First-principles data

We ran r2SCAN, with a core hole on Ba6ZrO8 (space group Fm-3m) (element: O) and found that its average O 1s core-electron binding energy (CEBE) in the core-hole approach is 527.30 eV and its site-to-site spread in O 1s binding energy (max − min) is 0.04 eV.
We ran r2SCAN, with a core hole on WSc2Ba3O9 (space group P-3m1) (element: O) and found that its average O 1s core-electron binding energy (CEBE) in the core-hole approach is 527.83 eV and its site-to-site spread in O 1s binding energy (max − min) is 0.86 eV.